{"compound": "Al/Ni-terminated NiAl(110) with one outermost Al atom replaced by Br", "system": "structural relaxation displaces bromine from the site", "method": "rev-vdW-DF2", "remark": "this method missed its lab check on pure metals; metastable, as the impurity lies lower away from the site", "substitutional formation energy E_f (μ_Br from gaseous HBr minus 1/2 H2, μ_Al from bulk solid Al) [eV]": 0.80, "energy change on moving the impurity to this site from an equivalent site 4.2 Å below the surface [eV]": -3.37}
{"compound": "Ag-doped Cu(111) (one substitutional Ag in the topmost layer)", "method": "RPBE on rescaled rev-vdW-DF2 geometries", "remark": "the same calculation in rev-vdW-DF2 missed its lab check on pure metals", "substitution energy of Ag for Cu relative to bulk Ag and bulk Cu [eV]": -0.04, "energy change on moving the impurity to this site from an equivalent site 4.1 Å below the surface [eV]": -0.49}
{"compound": "W in place of one Al atom 4.7 Å below the Al-terminated θ-CuAl2(001) surface", "method": "rev-vdW-DF2", "remark": "this method missed its lab check on pure metals", "substitution energy of W for Al relative to bulk W and bulk Al [eV]": 1.24}
{"compound": "one substitutional iodine atom on the molybdenum sublattice 2.3 Å beneath the Mo/Si-terminated (110) facet of tetragonal-phase MoSi2", "system": "structural relaxation displaces iodine from the site", "method": "BEEF-vdW on rescaled rev-vdW-DF2 geometries", "remark": "the same calculation in rev-vdW-DF2 missed its lab check on pure metals; a host atom moved far off its site; metastable, as a structure with a displaced host atom lies over 1 eV lower", "substitutional formation energy E_f (μ_I from gaseous HI minus 1/2 H2, μ_Mo from bulk solid Mo) [eV]": 6.14, "energy change on moving the impurity to this site from an equivalent site 4.6 Å below the surface [eV]": -2.15}
{"compound": "substitutional Sb at a lattice site 3.9 Å below the stepped Ru(10-15) surface", "method": "RPBE on rescaled rev-vdW-DF2 geometries", "remark": "the same calculation in rev-vdW-DF2 missed its lab check on pure metals", "substitution energy E_sub with SbH3 gas minus 3/2 H2 as the Sb reservoir and solid Ru as the Ru reservoir [eV]": -0.16}
{"compound": "P-doped Mo(110) (one substitutional P in the topmost layer)", "method": "r2SCAN+rVV10 on rescaled rev-vdW-DF2 geometries", "remark": "the same calculation in rev-vdW-DF2 missed its lab check on pure metals", "substitution energy E_sub with PH3 gas minus 3/2 H2 as the P reservoir and solid Mo as the Mo reservoir [eV]": -2.06, "energy change on moving the impurity to this site from an equivalent site 4.4 Å below the surface [eV]": -2.05}
{"compound": "Al in place of one Si atom 0.3 Å below the Si-terminated C49-TiSi2(021) surface", "system": "axes a < c < b", "method": "r2SCAN+rVV10 on rescaled rev-vdW-DF2 geometries", "remark": "the same calculation in rev-vdW-DF2 missed its lab check on pure metals; the real surface would probably be partly covered by its own adatoms", "substitution energy of Al for Si relative to bulk Al and bulk Si [eV]": 0.33, "energy change on moving the impurity to this site from an equivalent site 5.1 Å below the surface [eV]": 0.19}
{"compound": "N in place of one Rh atom 4.3 Å below the Rh(111) surface", "system": "N relaxes off the site", "method": "RPBE on rescaled rev-vdW-DF2 geometries", "remark": "the same calculation in rev-vdW-DF2 missed its lab check on pure metals", "substitution energy E_sub with NH3 gas minus 3/2 H2 as the N reservoir and solid Rh as the Rh reservoir [eV]": 3.88}
{"compound": "substitutional W on the Zr site in amorphous Zr41Si11N48", "system": "averaged over sites", "method": "DFT-r2SCAN", "remark": "not checked against measurements; a learned potential made the glass", "ΔE_sub, reference: bulk W, bulk Zr [eV]": 3.20}
{"compound": "one As atom replacing one Si atom 4.4 Å under the Si-terminated (112) face of WSi2 in its tetragonal form", "method": "r2SCAN+rVV10 on rescaled rev-vdW-DF2 geometries", "remark": "the same calculation in rev-vdW-DF2 missed its lab check on pure metals", "substitution energy E_sub with AsH3 gas minus 3/2 H2 as the As reservoir and solid Si as the Si reservoir [eV]": 0.14}
{"compound": "substitutional Ga on the Ta site in amorphous Ta36Si14N50", "system": "averaged over sites", "method": "RPBE on r2SCAN geometries", "remark": "not checked against measurements; a learned potential made the glass; only 1 site gave a value", "ΔE_sub, reference: bulk Ga, bulk Ta [eV]": 1.33}
{"compound": "single C-for-Si substitution in the terminating Si plane of Mo3Si(110)", "method": "BEEF-vdW on rescaled rev-vdW-DF2 geometries", "remark": "the same calculation in rev-vdW-DF2 missed its lab check on pure metals", "formation energy of substitutional C at the Si site with respect to CH4(g) − 2 H2(g) and Si(s) [eV]": 3.17, "energy change on moving the impurity to this site from an equivalent site 3.2 Å below the surface [eV]": -1.84}
{"compound": "IrAl(110) slab with one Hf atom substituted at the Ir site 4.4 Å below its Al/Ir-terminated surface", "method": "RPBE on rescaled rev-vdW-DF2 geometries", "remark": "the same calculation in rev-vdW-DF2 missed its lab check on pure metals", "substitution energy of Hf for Ir relative to bulk Hf and bulk Ir [eV]": 1.95}
{"compound": "RhAl(110) slab with one Ag atom substituted at the Rh site 0.2 Å below its Al/Rh-terminated surface", "method": "rev-vdW-DF2", "remark": "this method missed its lab check on pure metals", "substitution energy of Ag for Rh relative to bulk Ag and bulk Rh [eV]": 1.00, "energy change on moving the impurity to this site from an equivalent site 4.3 Å below the surface [eV]": -1.46}
{"compound": "Ga-doped W(110) (one substitutional Ga in the topmost layer)", "method": "rev-vdW-DF2", "remark": "this method missed its lab check on pure metals", "substitution energy E_sub with GaH3 gas minus 3/2 H2 as the Ga reservoir and solid W as the W reservoir [eV]": -2.47, "energy change on moving the impurity to this site from an equivalent site 4.4 Å below the surface [eV]": -1.73}
{"compound": "substitutional B at a site 1.8 Å below the Ir(100) surface", "system": "structural relaxation displaces boron from the site", "method": "RPBE on rescaled rev-vdW-DF2 geometries", "remark": "the same calculation in rev-vdW-DF2 missed its lab check on pure metals; the real surface reconstructs, unlike this one", "substitution energy E_sub with BH3 gas minus 3/2 H2 as the B reservoir and solid Ir as the Ir reservoir [eV]": -0.98, "energy change on moving the impurity to this site from an equivalent site 3.8 Å below the surface [eV]": -1.63}
{"compound": "Si in place of one Ru atom 2.2 Å below the Ru/Si-terminated CsCl-type RuSi(110) surface", "method": "r2SCAN+rVV10 on rescaled rev-vdW-DF2 geometries", "remark": "the same calculation in rev-vdW-DF2 missed its lab check on pure metals; metastable, as a structure with a displaced host atom lies lower", "substitution energy of Si for Ru relative to bulk Si and bulk Ru [eV]": 2.86, "energy change on moving the impurity to this site from an equivalent site 4.2 Å below the surface [eV]": -0.98}
{"compound": "Si in place of one Al atom in the top plane of the Al/Ru-terminated RuAl(110) surface", "method": "r2SCAN+rVV10 on rescaled rev-vdW-DF2 geometries", "remark": "the same calculation in rev-vdW-DF2 missed its lab check on pure metals; the slab may have a lower magnetic state", "substitution energy of Si for Al relative to bulk Si and bulk Al [eV]": -0.50, "energy change on moving the impurity to this site from an equivalent site 4.2 Å below the surface [eV]": -0.08}
{"compound": "Ga in place of one Ni atom 0.3 Å below the Ni/Si-terminated NiSi(111) surface", "system": "axes b < a < c, Ga relaxes off the site", "method": "RPBE on rescaled rev-vdW-DF2 geometries", "remark": "the same calculation in rev-vdW-DF2 missed its lab check on pure metals", "energy to replace one nickel atom with gallium, referred to gaseous GaH3 less 3/2 H2 and to ferromagnetic solid nickel [eV]": -0.42, "energy change on moving the impurity to this site from an equivalent site 4.0 Å below the surface [eV]": -1.53}
{"compound": "Br in place of one N atom in the top plane of the TiN(100) surface", "system": "structural relaxation displaces bromine from the site", "method": "RPBE on rescaled rev-vdW-DF2 geometries", "remark": "the same calculation in rev-vdW-DF2 missed its lab check on pure metals", "substitution energy (Br taken from gaseous HBr minus ½ H2, N returned to gaseous NH3 minus 3/2 H2) [eV]": -0.54, "energy change on moving the impurity to this site from an equivalent site 4.3 Å below the surface [eV]": -6.88}
{"compound": "substitutional Sn on one Si site 1.9 Å below the Si-terminated NbSi2(10-12) surface", "method": "RPBE on rescaled rev-vdW-DF2 geometries", "remark": "the same calculation in rev-vdW-DF2 missed its lab check on pure metals", "energy change on replacing one silicon atom with tin (source: solid α-tin, sink: solid silicon) [eV]": 1.72, "energy change on moving the impurity to this site from an equivalent site 4.1 Å below the surface [eV]": 0.10}
{"compound": "substitutional Al on the Ni site in amorphous Ni60Nb40", "system": "averaged over sites", "method": "DFT-r2SCAN", "remark": "not checked against measurements; a learned potential made the glass; only 2 sites gave a value", "ΔE_sub, reference: bulk Al, bulk Ni [eV]": -0.23}
{"compound": "N in place of one Co atom 1.9 Å below the ferromagnetic Co(0001) surface", "system": "N relaxes off the site", "method": "rev-vdW-DF2", "remark": "this method missed its lab check on pure metals", "energy to replace one cobalt atom with nitrogen, referred to gaseous NH3 less 3/2 H2 and to ferromagnetic solid cobalt [eV]": 2.71, "energy change on moving the impurity to this site from an equivalent site 4.0 Å below the surface [eV]": 0.02}
{"compound": "Hf in place of one Al atom 2.4 Å below the Al(111) surface", "method": "BEEF-vdW on rescaled rev-vdW-DF2 geometries", "remark": "the same calculation in rev-vdW-DF2 missed its lab check on pure metals", "substitution energy of Hf for Al relative to bulk Hf and bulk Al [eV]": -0.87, "energy change on moving the impurity to this site from an equivalent site 4.7 Å below the surface [eV]": 0.21}